Calculations on monoclinic Na2Y2B2TeO10(010) surface [P2_1/c] with band alignment in G0W0 (on r2SCAN's bands) yield an E_vac − E_VBM (G0W0, lowest-energy surface) of 7.46 eV and an electron affinity χ at the G_0W_0 level of 1.23 eV.

Calculations on the (001) surface of Al7BN8 [Cm] with band alignment in G0W0 (on r2SCAN's bands) (remark: from the mean of two faces 0.7 eV apart) yield an E_vac − E_VBM (G0W0, lowest-energy surface) of 7.50 eV and an electron affinity χ at the G_0W_0 level of 1.66 eV.

With band alignment in G0W0 (on r2SCAN's bands), we obtain for cubic silver molybdate(100) surface [Fd-3m] an E_vac − E_VBM (G0W0, lowest-energy surface) of 7.15 eV and an electron affinity χ of the lowest-energy surface from G_0W_0 of 3.64 eV.

Calculations on orthorhombic Dy3GaO6(110) surface [Cmc2_1] with band alignment in G0W0 (on r2SCAN's bands) (remark: 4f levels left out) yield an E_vac − E_VBM (G0W0, lowest-energy surface) of 6.90 eV and an electron affinity χ of the lowest-energy surface from G_0W_0 of 0.94 eV.

Calculations on orthorhombic Ca3Zr2O7(100) surface [Cmc2_1] with band alignment in G0W0 (on r2SCAN's bands) yield an E_vac − E_VBM (G0W0, lowest-energy surface) of 6.26 eV and an electron affinity χ at the G_0W_0 level of -0.10 eV.

Calculations on the (102) surface of CdInAlTe4 [I-4] with band alignment in G0W0 (on r2SCAN's bands) (remark: about 0.3 eV more on a face of like energy) yield an E_vac − E_VBM (G0W0, lowest-energy surface) of 6.55 eV and an electron affinity χ of the lowest-energy surface from G_0W_0 of 4.11 eV.

With band alignment in G0W0 (on r2SCAN's bands), we obtain for the (0001) surface of Sn2O3 [R-3] an E_vac − E_VBM (G0W0, lowest-energy surface) of 6.47 eV and an electron affinity χ at the G_0W_0 level of 2.45 eV.

With band alignment in G0W0 (on r2SCAN's bands), we obtain for the (11-20) surface of Nd(HCO2)3 [R3m] (remark: 4f levels left out) an E_vac − E_VBM (G0W0, lowest-energy surface) of 8.85 eV and an electron affinity χ of the lowest-energy surface from G_0W_0 of 1.08 eV.